First-principles data

| compound | space group | case | theory | remark | result |
|---|---|---|---|---|---|
| LaCo2 | No. 227 | - | OFR2 | - | DOS near E_F (about ±0.4 eV) 1.008 states/eV per atom; spin polarization near the Fermi level -42.15 %; largest atomic spin magnetic moment 0.787 μ_B |
| Hf2VSnS8 | No. 10 | 2D sheet, 1 layer thick | r2SCAN | doubtful: it includes the strain energy of another functional's geometry | formation energy -1.23 eV per atom |
| (110)-oriented PdNi2Zn3 surface | No. 123 | film thickness 7.8 Å | rev-vdW-DF2 | doubtful | DOS near E_F (about ±0.2 eV) 0.629 states/eV per atom |
| Co3Ni2AgAl15 | Cm | - | PBEsol+DMFT | - | calculated energy band gap 0.00 eV |